Calculated properties

We ran B2GP-PLYP-D3(BJ)//ωB97X-D3(BJ) on Cl atom loss from gaseous TeCl(NH$_2$) to form Te(NH$_2$) (remark: not checked against measurements) and found that its bond dissociation energy at 0 K is 2.70 eV. When the loss of SH from Si(SH)$_3$ to give Si(SH)$_2$ in the gas phase is calculated with PBE0-D3(BJ)//ωB97X-D3(BJ) (remark: not checked against measurements), the bond dissociation energy at 0 K is 2.10 eV. We ran PBE0-D3(BJ)//ωB97X-D3(BJ) on the gas-phase dissociation ZnEt(SiMe3) → Zn(SiMe3) + C2H5 (remark: not checked against measurements) and found that its bond dissociation energy at 0 K is 2.54 eV. We ran PBE0-D3(BJ)//ωB97X-D3(BJ) on the gas-phase dissociation GaMe(vinyl) → GaMe + C2H3 (remark: not checked against measurements) and found that its bond dissociation energy at 0 K is 1.78 eV. We ran PBE0-D3(BJ)//ωB97X-D3(BJ) on the gas-phase dissociation InMe(NCO) → In(NCO) + CH3 (remark: not checked against measurements) and found that its bond dissociation energy at 0 K is 0.67 eV. When the gas-phase dissociation Mo(NtBu)2 → Mo(NtBu) + NtBu is calculated with B2GP-PLYP-D3(BJ)//ωB97X-D3(BJ) (remark: not checked against measurements; a ground state's spin is unsure; spin-contaminated), the bond dissociation energy at 0 K is 5.12 eV. When the gas-phase dissociation tBuNH2 → NHtBu + H (parent molecule: tert-butylamine) is calculated with ωB97M-V//ωB97X-D3(BJ) (remark: not checked against measurements), the bond dissociation energy at 0 K is 4.25 eV. When Cl atom loss from gaseous MoCl$_5$(OH) to form MoCl$_4$(OH) is calculated with PBE0-D3(BJ)//ωB97X-D3(BJ) (remark: not checked against measurements), the bond dissociation energy at 0 K is 1.28 eV. When the loss of NH$_3$ from TaCl$_5$(NH$_3$) to give TaCl$_5$ in the gas phase is calculated with PBE0-D3(BJ)//ωB97X-D3(BJ) (remark: not checked against measurements), the bond dissociation energy at 0 K is 1.19 eV. When the gas-phase dissociation NiPr → iPr + N (parent molecule: isopropylnitrene) is calculated with PBE0-D3(BJ)//ωB97X-D3(BJ) (remark: not checked against measurements), the bond dissociation energy at 0 K is 3.18 eV. We ran B2GP-PLYP-D3(BJ)//ωB97X-D3(BJ) on I atom loss from gaseous GeI$_2$ to form GeI (remark: not checked against measurements) and found that its bond dissociation energy at 0 K is 2.72 eV. When Br atom loss from gaseous LaBr$_2$(NH$_2$) to form LaBr(NH$_2$) is calculated with PBE0-D3(BJ)//ωB97X-D3(BJ) (remark: not checked against measurements), the bond dissociation energy at 0 K is 4.72 eV. When the gas-phase dissociation TiCp2Cl2 → TiCp2Cl + Cl is calculated with PBE0-D3(BJ)//ωB97X-D3(BJ) (remark: not checked against measurements), the bond dissociation energy at 0 K is 3.08 eV. We ran r2SCAN-D4//ωB97X-D3(BJ) on F atom loss from gaseous CH$_2$FCH$_2$F to form CH$_2$FCH$_2$ (parent molecule: 1,2-difluoroethane) (remark: not checked against measurements) and found that its bond dissociation energy at 0 K is 4.59 eV. When the gas-phase dissociation Te(CF3) → Te + CF3 is calculated with CCSD(T)//ωB97X-D3(BJ) (remark: not checked against measurements), the bond dissociation energy at 0 K is 2.11 eV. We ran CCSD(T)//ωB97X-D3(BJ) on the loss of NH$_2$ from BF$_2$(NH$_2$) to give BF$_2$ in the gas phase (remark: not checked against measurements) and found that its bond dissociation energy at 0 K is 5.81 eV.